Simulation summary

5-layer stack of BN in Ab Ba Cb Bc Cb stacking, registry given bottom first, anions in caps
functional: LDA
remark: not checked against measurements
lattice constant (fixed at the monolayer value): 2.489 angstrom
potential step (top vacuum minus bottom vacuum): -150.1 mV
out-of-plane 2D polarization (positive upward): -1.329 pC/m

a 3-layer stack of MoS2 in AbA BcB AbA stacking, sites lettered from the bottom, anions in capitals
functional: rev-vdW-DF2
remark: not checked against measurements
lattice constant (fixed at the monolayer value): 3.163 angstrom
interlayer binding energy per unit area per interface: 22.62 meV/Å^2
potential step (top vacuum minus bottom vacuum): 0.0 mV
out-of-plane 2D polarization (positive upward): 0.000 pC/m